First-principles data

Calculations on CsCl-type AlIr with revTPSS yield a cell volume per atom of 13.4 Å^3/atom.
Calculations on barium ferroniobate (Amm2) (+0.8% biaxial strain in the (001) plane) with SevenNet-0 (machine-learned potential) yield a cell volume per atom of 14.2 Å^3/atom.